Relaxed structures from a DFT study of the reaction N-H* + Ge(OEt)4 → N-Ge(OEt)3* + EtOH (first ligand exchange) on β-Si3N4(0001) with 6.0 NH2 and 6.0 NH per nm²

They can include metastable forms, forms that only their symmetry keeps from distorting, and reference structures, such as a clean host or a free molecule. Many lattices were held, and may come from another functional. Learned potentials proposed many of the starting structures, and made any amorphous part.

A slab (8 C, 1 Ge, 65 H, 69 N, 4 O and 45 Si atoms), relaxed in r2SCAN+rVV10 with the first 60 atoms held:
192
Lattice="13.1581 0 0 -6.5791 11.3953 0 0 0 27.5" pbc="T T F"
H 10.907 0.976 6
H 6.859 1.361 6
H 1.971 1.461 6
H 4.328 4.775 6
H 0.28 5.159 6
H 8.55 5.26 6
H -2.251 8.573 6
H 6.859 8.958 6
H 1.971 9.058 6
H 4.546 1.866 6.36
H -0.657 2.727 6.36
H 9.268 3.005 6.359
H -2.033 5.664 6.36
H 5.922 6.525 6.36
H 2.69 6.803 6.359
H 4.546 9.463 6.36
H -0.657 10.323 6.36
H -3.89 10.602 6.359
N 8.772 0 7.197
Si 10.487 0.212 7.197
Si 7.731 1.378 7.197
Si 1.52 2.207 7.197
N -0.203 2.392 7.197
N 4.609 2.426 7.197
N 8.752 2.779 7.197
N 2.193 3.798 7.197
Si 3.908 4.011 7.197
Si 1.152 5.177 7.197
Si 8.099 6.006 7.197
N -1.97 6.225 7.197
N 6.376 6.19 7.197
N 2.173 6.577 7.197
N -4.386 7.597 7.197
Si -2.672 7.809 7.197
Si 7.731 8.975 7.197
Si 1.52 9.804 7.197
N -0.203 9.989 7.197
N 4.609 10.023 7.197
N -4.406 10.375 7.197
N 4.386 0 8.649
N 10.985 1.02 8.649
N 1.97 1.372 8.649
N 6.782 1.406 8.649
Si 5.059 1.591 8.649
Si -1.152 2.42 8.649
Si 9.251 3.586 8.649
N -2.193 3.798 8.649
N 4.406 4.818 8.649
N 0.203 5.205 8.649
N 8.549 5.171 8.649
Si -1.52 5.39 8.649
Si 5.427 6.218 8.649
Si 2.672 7.384 8.649
N 4.386 7.597 8.649
N -2.173 8.617 8.649
N 1.97 8.969 8.649
N 6.782 9.003 8.649
Si 5.059 9.188 8.649
Si -1.152 10.017 8.649
Si -3.908 11.183 8.649
Si 10.492 0.202 10.102
Si 7.74 1.392 10.1
Si 1.504 2.208 10.102
N -0.221 2.391 10.096
N 4.618 2.414 10.093
N 8.761 2.792 10.093
N 2.192 3.799 10.13
Si 3.913 3.997 10.1
Si 1.157 5.187 10.102
Si 8.087 6.008 10.101
N -1.962 6.212 10.095
N 6.361 6.19 10.094
N 2.182 6.59 10.092
N -4.386 7.598 10.128
Si -2.666 7.797 10.102
Si 7.738 8.988 10.104
Si 1.505 9.806 10.092
N -0.219 9.985 10.096
N 4.615 10.007 10.105
N -4.401 10.391 10.094
N 2.192 11.393 10.126
N 6.799 1.419 11.549
Si 2.676 7.39 11.548
N 4.387 0.002 11.639
N 10.974 1.008 11.553
N 1.954 1.381 11.554
Si 5.082 1.586 11.552
Si -1.166 2.405 11.559
Si 9.248 3.601 11.555
N -2.191 3.799 11.649
N 4.409 4.801 11.554
N 0.216 5.224 11.556
N 8.537 5.177 11.553
Si -1.505 5.386 11.557
Si 5.421 6.201 11.556
N -2.168 8.599 11.555
N 1.955 8.968 11.55
N 6.799 9.013 11.563
Si 5.08 9.186 11.569
Si -1.173 10.006 11.552
Si -3.91 11.206 11.55
N 4.392 7.595 11.659
N -0.159 2.406 12.939
N 4.565 2.452 12.926
N 8.746 2.734 12.935
N 6.429 6.211 12.937
N -2.01 6.255 12.939
N 2.198 6.508 12.933
N -0.172 10.008 12.941
N 4.563 10.065 12.943
N -4.4 10.335 12.931
Si 10.476 0.245 13.031
Si 7.71 1.382 13.03
Si 1.536 2.204 13.023
Si 3.896 4.012 13.012
Si 1.141 5.156 13.02
Si 8.127 6.007 13.018
Si -2.674 7.829 13.026
Si 7.741 8.97 13.02
Si 1.512 9.851 12.961
N 8.765 0.004 13.17
N 2.19 3.797 13.181
N -4.381 7.598 13.175
H 4.199 1.818 13.635
H 9.493 2.69 13.63
H -0.517 3.051 13.642
H -2.434 5.623 13.621
H 2.984 6.375 13.576
H 6.086 6.885 13.62
H -3.648 10.298 13.62
H -0.508 10.667 13.646
H 4.538 9.538 13.811
H 2.716 8.308 14.273
N 10.868 1.137 14.439
N 6.729 1.309 14.419
N 2.104 1.379 14.431
N 4.339 4.91 14.418
N 0.147 5.111 14.427
N 8.685 5.182 14.427
N -2.266 8.727 14.434
N 1.882 8.866 14.435
H -0.555 5.828 14.548
H 1.132 8.174 14.492
N 6.786 8.919 14.453
H 1.782 0.432 14.58
H 8.38 4.231 14.579
H 5.322 5.104 14.557
H 11.838 1.31 14.658
H 6.108 2.06 14.672
H -1.332 9.029 14.673
H 6.222 9.7 14.758
H 4.771 7.58 15.082
H 7.077 0.767 15.2
H 7.243 8.488 15.246
H 10.329 0.852 15.254
H 2.054 1.923 15.283
H 3.896 4.603 15.275
H 0.621 4.896 15.294
H 8.656 5.725 15.28
H -2.809 8.516 15.259
H 3.332 7.189 16.033
C 4.245 7.803 16.019
O 3.944 9.189 16.05
O 0.415 10.214 16.058
H -2.04 11.188 16.122
Ge 2.169 9.67 16.275
H 0.135 7.686 16.568
O 2.636 11.328 16.8
H 5.432 6.367 17.116
H -2.024 9.728 17.129
C -1.693 10.769 17.071
H 4.68 11.152 17.149
H 6.707 0.518 17.219
H 1.653 5.785 17.212
C 5.108 7.41 17.2
C -0.185 10.86 17.176
H 5.996 8.047 17.25
C 0.649 7.663 17.541
O 1.86 8.4 17.511
C 10.358 0.157 17.627
H 10.461 1.248 17.694
C 0.96 6.233 17.932
H -2.162 11.322 17.891
H 0.047 5.63 17.963
H 4.549 7.531 18.131
H 0.159 10.403 18.116
H -0.047 8.11 18.267
H 1.434 6.198 18.916
H 3.519 9.866 18.945
C 3.609 10.954 19.007
H 2.708 11.345 19.488
H 4.471 11.193 19.637

A slab (8 C, 1 Ge, 65 H, 69 N, 4 O and 45 Si atoms), relaxed in r2SCAN+rVV10 with the first 60 atoms held:
192
Lattice="13.1581 0 0 -6.5791 11.3953 0 0 0 27.5" pbc="T T F"
H 10.907 0.976 6
H 6.859 1.361 6
H 1.971 1.461 6
H 4.328 4.775 6
H 0.28 5.159 6
H 8.55 5.26 6
H -2.251 8.573 6
H 6.859 8.958 6
H 1.971 9.058 6
H 4.546 1.866 6.36
H -0.657 2.727 6.36
H 9.268 3.005 6.359
H -2.033 5.664 6.36
H 5.922 6.525 6.36
H 2.69 6.803 6.359
H 4.546 9.463 6.36
H -0.657 10.323 6.36
H -3.89 10.602 6.359
N 8.772 0 7.197
Si 10.487 0.212 7.197
Si 7.731 1.378 7.197
Si 1.52 2.207 7.197
N -0.203 2.392 7.197
N 4.609 2.426 7.197
N 8.752 2.779 7.197
N 2.193 3.798 7.197
Si 3.908 4.011 7.197
Si 1.152 5.177 7.197
Si 8.099 6.006 7.197
N -1.97 6.225 7.197
N 6.376 6.19 7.197
N 2.173 6.577 7.197
N -4.386 7.597 7.197
Si -2.672 7.809 7.197
Si 7.731 8.975 7.197
Si 1.52 9.804 7.197
N -0.203 9.989 7.197
N 4.609 10.023 7.197
N -4.406 10.375 7.197
N 4.386 0 8.649
N 10.985 1.02 8.649
N 1.97 1.372 8.649
N 6.782 1.406 8.649
Si 5.059 1.591 8.649
Si -1.152 2.42 8.649
Si 9.251 3.586 8.649
N -2.193 3.798 8.649
N 4.406 4.818 8.649
N 0.203 5.205 8.649
N 8.549 5.171 8.649
Si -1.52 5.39 8.649
Si 5.427 6.218 8.649
Si 2.672 7.384 8.649
N 4.386 7.597 8.649
N -2.173 8.617 8.649
N 1.97 8.969 8.649
N 6.782 9.003 8.649
Si 5.059 9.188 8.649
Si -1.152 10.017 8.649
Si -3.908 11.183 8.649
Si 10.491 0.202 10.102
Si 7.738 1.39 10.102
Si 1.505 2.208 10.101
N -0.219 2.391 10.095
N 4.617 2.414 10.095
N 8.762 2.79 10.091
N 2.192 3.799 10.128
Si 3.913 3.998 10.1
Si 1.159 5.189 10.101
Si 8.086 6.007 10.1
N -1.961 6.212 10.093
N 6.359 6.19 10.095
N 2.182 6.592 10.097
N -4.386 7.597 10.125
Si -2.665 7.798 10.101
Si 7.739 8.987 10.1
Si 1.505 9.804 10.103
N -0.219 9.987 10.097
N 4.614 10.009 10.095
N -4.4 10.39 10.093
N 2.191 11.393 10.131
N 8.534 5.171 11.549
N 4.382 0.003 11.645
N 10.983 1.005 11.554
N 1.953 1.379 11.555
N 6.795 1.422 11.554
Si 5.077 1.587 11.557
Si -1.164 2.406 11.557
Si 9.251 3.599 11.552
N -2.189 3.8 11.644
N 4.405 4.804 11.554
N 0.217 5.222 11.556
Si -1.504 5.387 11.555
Si 5.419 6.204 11.557
Si 2.669 7.398 11.558
N -2.171 8.601 11.553
N 1.951 8.97 11.564
N 6.794 9.011 11.551
Si 5.077 9.186 11.554
Si -1.169 10.007 11.557
Si -3.915 11.2 11.554
N 4.388 7.597 11.66
N -0.16 2.41 12.939
N 4.566 2.456 12.938
N 8.76 2.723 12.929
N 6.423 6.207 12.94
N -2.01 6.255 12.936
N -0.169 10.012 12.938
N 4.57 10.065 12.929
N -4.413 10.327 12.934
Si 10.47 0.237 13.023
Si 7.719 1.371 13.022
Si 1.534 2.206 13.019
Si 3.895 4.021 13.013
Si 1.139 5.156 13.02
Si 8.121 6.003 13.012
N 2.18 6.521 12.951
Si -2.68 7.826 13.019
Si 7.727 8.958 13.011
Si 1.521 9.819 13.013
N 8.763 -0.001 13.175
N 2.191 3.797 13.181
N 8.771 7.592 13.16
H 4.168 1.822 13.631
H 9.51 2.678 13.621
H -0.514 3.064 13.637
H -2.438 5.622 13.615
H 2.97 6.407 13.591
H 6.101 6.911 13.607
H -3.652 10.27 13.613
H 4.233 9.44 13.654
H -0.525 10.632 13.666
H 1.754 7.95 14.347
N 10.879 1.121 14.444
N 6.741 1.333 14.436
N 2.1 1.375 14.426
N 4.328 4.941 14.417
N 0.136 5.093 14.424
N 8.692 5.176 14.417
N -2.301 8.72 14.434
N 6.743 8.863 14.42
H 5.313 5.146 14.535
H -0.553 5.823 14.543
N 1.999 8.941 14.456
H 1.782 0.424 14.559
H 11.859 1.284 14.633
H 6.113 2.108 14.597
H 8.389 4.224 14.566
H 6.066 9.578 14.643
H -1.375 9.021 14.706
H -2.858 8.483 15.243
H 10.387 0.76 15.256
H 7.248 1.07 15.273
H 2.031 1.91 15.283
H 3.917 4.598 15.276
H 0.614 4.875 15.288
H 8.666 5.718 15.271
H 7.213 8.539 15.255
H 3.836 8.397 15.355
H 4.334 0.194 15.916
Ge 1.572 9.551 16.11
O -0.147 10.027 16.089
O 4.302 8.646 16.169
H 5.547 6.992 16.271
H 0.083 7.245 16.445
O 2.412 11.036 16.569
C 4.731 7.465 16.839
H 3.902 6.749 16.899
H -2.714 10.198 16.906
C -2.121 11.116 16.894
H 6.484 0.37 17.222
C -0.66 10.825 17.154
H 1.73 5.596 17.334
O 1.69 8.259 17.327
C 0.551 7.396 17.429
H 10.304 0.756 17.62
H 4.067 0.392 17.664
H 4.05 10.41 17.67
C 3.259 11.163 17.717
C 1.004 6.072 18
H 0.15 5.4 18.125
H -0.208 7.856 18.077
H -0.533 10.305 18.116
C 5.19 7.852 18.224
H 5.992 8.595 18.17
H 5.566 6.98 18.764
H 4.358 8.278 18.79
H 1.48 6.215 18.973
C 2.495 11.072 19.021
H 8.288 0.435 19.068
H 2.04 10.084 19.132
H 3.175 11.231 19.864

A slab (8 C, 1 Ge, 65 H, 69 N, 4 O and 45 Si atoms), relaxed in r2SCAN+rVV10 with the first 60 atoms held:
192
Lattice="13.1581 0 0 -6.5791 11.3953 0 0 0 27.5" pbc="T T F"
H 10.907 0.976 6
H 6.859 1.361 6
H 1.971 1.461 6
H 4.328 4.775 6
H 0.28 5.159 6
H 8.55 5.26 6
H -2.251 8.573 6
H 6.859 8.958 6
H 1.971 9.058 6
H 4.546 1.866 6.36
H -0.657 2.727 6.36
H 9.269 3.005 6.359
H -2.033 5.664 6.36
H 5.922 6.525 6.36
H 2.689 6.803 6.359
H 4.546 9.463 6.36
H -0.657 10.323 6.36
H -3.89 10.602 6.359
N 8.772 0 7.197
Si 10.487 0.212 7.197
Si 7.731 1.379 7.197
Si 1.52 2.207 7.197
N -0.203 2.392 7.197
N 4.609 2.426 7.197
N 8.752 2.779 7.197
N 2.193 3.798 7.197
Si 3.908 4.011 7.197
Si 1.152 5.177 7.197
Si 8.099 6.006 7.197
N -1.97 6.225 7.197
N 6.376 6.191 7.197
N 2.173 6.577 7.197
N -4.386 7.597 7.197
Si -2.672 7.809 7.197
Si 7.731 8.975 7.197
Si 1.52 9.804 7.197
N -0.203 9.989 7.197
N 4.609 10.023 7.197
N -4.406 10.375 7.197
N 4.386 0 8.649
N 10.985 1.02 8.649
N 1.97 1.372 8.649
N 6.783 1.406 8.649
Si 5.059 1.591 8.649
Si -1.152 2.42 8.649
Si 9.251 3.586 8.649
N -2.193 3.799 8.649
N 4.406 4.818 8.649
N 0.203 5.205 8.649
N 8.549 5.171 8.649
Si -1.52 5.389 8.649
Si 5.427 6.218 8.649
Si 2.672 7.384 8.649
N 4.386 7.597 8.649
N -2.173 8.617 8.649
N 1.97 8.969 8.649
N 6.782 9.003 8.649
Si 5.059 9.188 8.649
Si -1.152 10.017 8.649
Si -3.908 11.183 8.649
N 8.77 0 10.127
Si 10.491 0.203 10.101
Si 7.738 1.394 10.104
Si 1.506 2.208 10.102
N -0.219 2.391 10.093
N 4.62 2.412 10.096
N 8.761 2.793 10.093
N 2.193 3.799 10.129
Si 3.914 3.996 10.101
Si 1.158 5.187 10.1
Si 8.086 6.006 10.101
N -1.961 6.213 10.092
N 6.36 6.189 10.094
N 2.18 6.59 10.092
N -4.386 7.596 10.126
Si -2.666 7.798 10.102
Si 7.74 8.987 10.1
Si 1.506 9.808 10.091
N -0.219 9.985 10.097
N 4.613 10.008 10.1
N -4.399 10.391 10.094
Si 2.672 7.393 11.549
N 1.964 8.973 11.545
N 4.39 0.002 11.649
N 10.98 1.01 11.551
N 1.955 1.381 11.555
N 6.801 1.421 11.559
Si 5.083 1.589 11.562
Si -1.164 2.41 11.554
Si 9.249 3.601 11.557
N -2.191 3.802 11.644
N 4.406 4.802 11.555
N 0.215 5.224 11.553
N 8.53 5.173 11.554
Si -1.506 5.389 11.554
Si 5.419 6.2 11.554
N -2.174 8.6 11.555
N 6.797 9.009 11.554
Si 5.078 9.18 11.557
Si -1.168 10.002 11.558
Si -3.908 11.204 11.554
N 4.389 7.591 11.652
N -0.156 2.423 12.933
N 4.566 2.458 12.938
N 8.761 2.724 12.936
N 6.422 6.214 12.937
N -2.015 6.256 12.935
N 2.176 6.526 12.94
N -0.159 9.988 12.94
N 4.565 10.058 12.927
N -4.405 10.331 12.933
Si 10.485 0.238 13.023
Si 7.717 1.375 13.039
Si 1.538 2.211 13.021
Si 3.897 4.024 13.02
Si 1.137 5.161 13.017
Si 8.119 6.005 13.019
Si -2.68 7.828 13.026
Si 7.735 8.965 13.01
Si 1.525 9.848 12.962
N 8.777 0.002 13.172
N 2.191 3.804 13.183
N 8.768 7.595 13.169
H 4.176 1.824 13.636
H 9.504 2.691 13.635
H -0.5 3.095 13.621
H -2.432 5.622 13.619
H 2.954 6.417 13.597
H 6.067 6.876 13.626
H -3.644 10.277 13.614
H -0.511 10.592 13.684
H 4.607 9.543 13.799
N 10.928 1.11 14.437
N 6.746 1.294 14.436
N 2.102 1.385 14.427
N 4.329 4.943 14.423
N 0.134 5.103 14.417
N 8.676 5.176 14.425
H 1.381 8.044 14.416
H 2.914 8.592 14.417
N -2.283 8.724 14.433
N 1.943 8.899 14.447
N 6.757 8.928 14.439
H 11.911 1.333 14.534
H -0.556 5.831 14.544
H 1.803 0.431 14.572
H 6.07 2.017 14.626
H 8.358 4.227 14.574
H 5.315 5.123 14.566
H -1.332 8.945 14.716
H 6.274 9.773 14.717
H -2.849 8.496 15.24
H 7.238 8.539 15.241
H 10.578 0.643 15.268
H 7.177 0.919 15.277
H 2.069 1.922 15.284
H 3.896 4.617 15.279
H 0.613 4.884 15.28
H 8.654 5.713 15.282
H -2.133 11.187 15.909
O 0.034 9.645 15.991
O 3.703 9.734 16.069
H 5.36 7.69 16.21
H 9.078 2.488 16.308
Ge 1.852 9.68 16.299
H 2.216 5.974 16.525
O 1.684 11.394 16.839
H 5.608 0.675 16.917
H 0.221 7.449 16.868
C -1.627 11.198 16.879
H 5.473 10.125 16.999
C 4.593 9.476 17.145
C -0.832 9.923 17.084
H 10.254 0.495 17.215
C 5.023 8.02 17.196
H -1.522 9.07 17.189
C 8.969 2.217 17.362
C 1.719 6.03 17.5
H 4.185 7.395 17.505
C 9.24 0.739 17.555
H 1.015 5.194 17.586
C 0.991 7.354 17.646
O 1.919 8.426 17.582
H 7.954 2.465 17.684
H -2.383 11.296 17.667
H 9.675 2.815 17.946
H 5.842 7.885 17.912
H -0.266 9.984 18.025
H 4.149 9.757 18.109
H 2.48 5.917 18.276
H 9.188 0.476 18.622
H 0.477 7.396 18.616

A slab (8 C, 1 Ge, 65 H, 69 N, 4 O and 45 Si atoms), relaxed in r2SCAN+rVV10 with the first 60 atoms held:
192
Lattice="13.1581 0 0 -6.5791 11.3953 0 0 0 27.5" pbc="T T F"
H 10.907 0.976 6
H 6.859 1.361 6
H 1.971 1.461 6
H 4.328 4.775 6
H 0.28 5.159 6
H 8.55 5.26 6
H -2.251 8.573 6
H 6.859 8.958 6
H 1.971 9.058 6
H 4.546 1.866 6.36
H -0.657 2.727 6.36
H 9.269 3.005 6.359
H -2.033 5.664 6.36
H 5.922 6.525 6.36
H 2.689 6.803 6.359
H 4.546 9.463 6.36
H -0.657 10.323 6.36
H -3.89 10.602 6.359
N 8.772 0 7.197
Si 10.487 0.212 7.197
Si 7.731 1.379 7.197
Si 1.52 2.207 7.197
N -0.203 2.392 7.197
N 4.609 2.426 7.197
N 8.752 2.779 7.197
N 2.193 3.798 7.197
Si 3.908 4.011 7.197
Si 1.152 5.177 7.197
Si 8.099 6.006 7.197
N -1.97 6.225 7.197
N 6.376 6.191 7.197
N 2.173 6.577 7.197
N -4.386 7.597 7.197
Si -2.672 7.809 7.197
Si 7.731 8.975 7.197
Si 1.52 9.804 7.197
N -0.203 9.989 7.197
N 4.609 10.023 7.197
N -4.406 10.375 7.197
N 4.386 0 8.649
N 10.985 1.02 8.649
N 1.97 1.372 8.649
N 6.783 1.406 8.649
Si 5.059 1.591 8.649
Si -1.152 2.42 8.649
Si 9.251 3.586 8.649
N -2.193 3.799 8.649
N 4.406 4.818 8.649
N 0.203 5.205 8.649
N 8.549 5.171 8.649
Si -1.52 5.389 8.649
Si 5.427 6.218 8.649
Si 2.672 7.384 8.649
N 4.386 7.597 8.649
N -2.173 8.617 8.649
N 1.97 8.969 8.649
N 6.782 9.003 8.649
Si 5.059 9.188 8.649
Si -1.152 10.017 8.649
Si -3.908 11.183 8.649
N 8.771 0 10.127
Si 10.491 0.203 10.102
Si 7.738 1.394 10.104
Si 1.505 2.208 10.102
N -0.219 2.391 10.094
N 4.62 2.412 10.096
N 8.761 2.793 10.093
N 2.193 3.798 10.129
Si 3.914 3.996 10.101
Si 1.158 5.186 10.101
Si 8.086 6.006 10.101
N -1.961 6.213 10.092
N 6.36 6.189 10.094
N 2.18 6.59 10.092
N -4.386 7.596 10.126
Si -2.666 7.797 10.101
Si 7.74 8.986 10.1
Si 1.506 9.809 10.09
N -0.219 9.985 10.097
N 4.614 10.008 10.101
N -4.399 10.391 10.094
Si 2.673 7.393 11.548
N 1.964 8.973 11.544
N 4.39 0.002 11.648
N 10.979 1.01 11.552
N 1.955 1.38 11.555
N 6.801 1.42 11.559
Si 5.084 1.589 11.561
Si -1.165 2.409 11.555
Si 9.249 3.601 11.556
N -2.191 3.802 11.644
N 4.407 4.802 11.555
N 0.215 5.223 11.554
N 8.531 5.174 11.553
Si -1.505 5.389 11.555
Si 5.419 6.2 11.555
N -2.174 8.6 11.554
N 6.797 9.009 11.554
Si 5.079 9.181 11.559
Si -1.169 10.002 11.557
Si -3.908 11.204 11.553
N 4.389 7.592 11.653
N -0.157 2.419 12.935
N 4.569 2.458 12.939
N 8.759 2.727 12.934
N 6.423 6.212 12.938
N -2.013 6.256 12.936
N 2.178 6.524 12.938
N -0.16 9.988 12.939
N 4.567 10.061 12.93
N -4.405 10.331 12.933
Si 10.484 0.239 13.026
Si 7.718 1.377 13.038
Si 1.538 2.209 13.021
Si 3.897 4.023 13.018
Si 1.138 5.159 13.018
Si 8.12 6.004 13.018
Si -2.68 7.828 13.026
Si 7.736 8.965 13.01
Si 1.523 9.849 12.958
N 8.776 0.002 13.17
N 2.191 3.802 13.18
N 8.769 7.595 13.168
H 4.178 1.824 13.637
H 9.5 2.694 13.636
H -0.503 3.088 13.625
H -2.431 5.623 13.62
H 2.956 6.417 13.595
H 6.068 6.875 13.626
H -3.645 10.279 13.614
H -0.513 10.591 13.684
H 4.605 9.544 13.801
N 10.916 1.117 14.439
N 6.753 1.295 14.44
N 2.101 1.384 14.427
N 4.324 4.943 14.422
N 0.141 5.105 14.423
N 8.682 5.179 14.425
H 1.385 8.031 14.392
H 2.914 8.59 14.407
N -2.285 8.725 14.434
N 1.94 8.891 14.436
N 6.758 8.929 14.439
H 1.799 0.43 14.573
H 11.897 1.331 14.56
H 6.076 2.015 14.637
H 8.371 4.23 14.581
H 5.308 5.125 14.569
H -0.55 5.832 14.551
H -1.334 8.942 14.722
H 6.274 9.774 14.715
H -2.855 8.497 15.238
H 7.235 8.538 15.242
H 10.526 0.693 15.274
H 7.188 0.911 15.275
H 2.066 1.922 15.283
H 3.885 4.621 15.276
H 0.618 4.882 15.286
H 8.665 5.723 15.278
H -2.109 11.203 15.917
O 0.03 9.625 15.996
H 5.321 7.57 16.107
O 3.708 9.663 16.076
Ge 1.852 9.64 16.291
H 2.137 5.844 16.748
O 1.716 11.371 16.786
H 5.649 0.677 16.915
H 0.192 7.419 16.876
C -1.6 11.211 16.885
H 5.503 9.957 16.99
C 4.988 7.861 17.107
C 4.605 9.331 17.124
C -0.824 9.924 17.092
H -1.526 9.083 17.21
H 10.277 0.343 17.311
H 9.171 1.722 17.329
H 4.129 7.249 17.382
C 9.259 0.655 17.576
O 1.91 8.377 17.566
C 1.6 6.001 17.691
C 0.927 7.361 17.69
H -2.351 11.327 17.674
H 0.857 5.204 17.812
H 5.799 7.666 17.819
H -0.251 9.984 18.029
H 4.186 9.584 18.107
H 2.322 5.925 18.508
H 0.379 7.509 18.632
C 9.007 0.429 19.054
H 8.005 0.77 19.326
H 2.5 10.758 19.295
H 9.738 0.971 19.661

A slab (8 C, 1 Ge, 65 H, 69 N, 4 O and 45 Si atoms), relaxed in r2SCAN+rVV10 with the first 60 atoms held:
192
Lattice="13.1581 0 0 -6.5791 11.3953 0 0 0 27.5" pbc="T T F"
H 10.907 0.976 6
H 6.859 1.361 6
H 1.971 1.461 6
H 4.328 4.775 6
H 0.28 5.159 6
H 8.55 5.26 6
H -2.251 8.573 6
H 6.859 8.958 6
H 1.971 9.058 6
H 4.546 1.866 6.36
H -0.657 2.727 6.36
H 9.269 3.005 6.359
H -2.033 5.664 6.36
H 5.922 6.525 6.36
H 2.689 6.803 6.359
H 4.546 9.463 6.36
H -0.657 10.323 6.36
H -3.89 10.602 6.359
N 8.772 0 7.197
Si 10.487 0.212 7.197
Si 7.731 1.379 7.197
Si 1.52 2.207 7.197
N -0.203 2.392 7.197
N 4.609 2.426 7.197
N 8.752 2.779 7.197
N 2.193 3.798 7.197
Si 3.908 4.011 7.197
Si 1.152 5.177 7.197
Si 8.099 6.006 7.197
N -1.97 6.225 7.197
N 6.376 6.191 7.197
N 2.173 6.577 7.197
N -4.386 7.597 7.197
Si -2.672 7.809 7.197
Si 7.731 8.975 7.197
Si 1.52 9.804 7.197
N -0.203 9.989 7.197
N 4.609 10.023 7.197
N -4.406 10.375 7.197
N 4.386 0 8.649
N 10.985 1.02 8.649
N 1.97 1.372 8.649
N 6.783 1.406 8.649
Si 5.059 1.591 8.649
Si -1.152 2.42 8.649
Si 9.251 3.586 8.649
N -2.193 3.799 8.649
N 4.406 4.818 8.649
N 0.203 5.205 8.649
N 8.549 5.171 8.649
Si -1.52 5.389 8.649
Si 5.427 6.218 8.649
Si 2.672 7.384 8.649
N 4.386 7.597 8.649
N -2.173 8.617 8.649
N 1.97 8.969 8.649
N 6.782 9.003 8.649
Si 5.059 9.188 8.649
Si -1.152 10.017 8.649
Si -3.908 11.183 8.649
Si 10.493 0.201 10.103
Si 7.74 1.392 10.1
Si 1.504 2.209 10.102
N -0.221 2.391 10.096
N 4.618 2.414 10.092
N 8.762 2.792 10.092
N 2.193 3.799 10.13
Si 3.914 3.997 10.1
Si 1.158 5.187 10.102
Si 8.088 6.007 10.101
N -1.96 6.212 10.094
N 6.362 6.19 10.093
N 2.182 6.59 10.091
N -4.386 7.598 10.128
Si -2.665 7.796 10.102
Si 7.738 8.988 10.104
Si 1.505 9.806 10.092
N -0.218 9.985 10.095
N 4.615 10.007 10.104
N -4.4 10.39 10.093
N 2.192 11.392 10.128
N 6.8 1.418 11.549
Si 2.678 7.389 11.547
Si -1.174 10.007 11.55
Si -3.911 11.207 11.549
N 4.387 0.003 11.636
N 10.975 1.006 11.554
N 1.953 1.381 11.554
Si 5.083 1.586 11.551
Si -1.166 2.404 11.559
Si 9.249 3.602 11.555
N -2.19 3.8 11.649
N 4.411 4.8 11.553
N 0.218 5.225 11.558
N 8.537 5.177 11.552
Si -1.503 5.387 11.558
Si 5.423 6.201 11.556
N -2.167 8.599 11.554
N 1.953 8.967 11.552
N 6.8 9.014 11.563
Si 5.081 9.186 11.569
N 4.393 7.595 11.657
N -0.158 2.407 12.938
N 4.565 2.45 12.925
N 8.749 2.731 12.933
N 6.431 6.212 12.936
N -2.005 6.258 12.94
N 2.206 6.506 12.932
N -0.175 10.015 12.939
N 4.56 10.062 12.943
N -4.398 10.334 12.929
Si 10.476 0.242 13.032
Si 7.71 1.38 13.028
Si 1.536 2.204 13.023
Si 3.897 4.012 13.012
Si 1.144 5.157 13.021
Si 8.128 6.007 13.018
Si -2.672 7.83 13.027
Si 7.742 8.971 13.021
Si 1.508 9.849 12.962
N 8.764 0 13.174
N 2.192 3.796 13.181
N -4.379 7.598 13.174
H 4.197 1.817 13.634
H 9.495 2.689 13.63
H -0.517 3.05 13.644
H -2.428 5.626 13.623
H 2.996 6.365 13.57
H 6.088 6.887 13.619
H -3.646 10.299 13.618
H -0.508 10.676 13.643
H 4.507 9.531 13.808
H 2.647 8.249 14.282
N 10.869 1.135 14.44
N 6.725 1.313 14.417
N 2.101 1.376 14.43
N 4.341 4.91 14.418
N 0.153 5.117 14.431
N 8.69 5.181 14.425
N -2.266 8.728 14.435
N 1.848 8.856 14.441
H 1.057 8.21 14.508
N 6.79 8.92 14.453
H 1.778 0.429 14.577
H 8.383 4.231 14.581
H 5.323 5.107 14.557
H -0.549 5.834 14.551
H 11.84 1.304 14.658
H 6.11 2.072 14.661
H -1.336 9.041 14.675
H 6.205 9.691 14.748
H 4.806 7.586 15.12
H 7.09 0.8 15.209
H 10.328 0.849 15.254
H 2.052 1.917 15.284
H 3.898 4.606 15.275
H 0.63 4.905 15.297
H 8.675 5.723 15.279
H -2.814 8.526 15.259
H 7.25 8.503 15.251
H 3.346 7.216 16.046
C 4.253 7.839 16.034
O 3.939 9.223 16
O 0.402 10.213 16.054
H -2.058 11.166 16.113
Ge 2.164 9.688 16.259
H 0.177 7.694 16.634
O 2.629 11.347 16.781
H -2.027 9.723 17.145
C -1.705 10.766 17.068
H 4.682 11.35 17.127
H 6.686 0.532 17.192
H 5.397 6.452 17.239
C -0.197 10.87 17.165
H 1.742 5.84 17.307
C 5.086 7.503 17.254
H 5.983 8.13 17.287
H 10.31 2.27 17.365
O 1.895 8.464 17.545
C 0.7 7.702 17.603
C 10.319 0.136 17.661
H -2.177 11.329 17.879
C 1.041 6.286 18.02
H 0.141 5.666 18.064
H 0.155 10.431 18.11
C 10.259 1.553 18.189
H 4.506 7.686 18.162
H 0.001 8.151 18.325
H 3.697 10.807 18.486
H 9.326 1.722 18.731
H 11.096 1.745 18.867
H 1.516 6.279 19.004
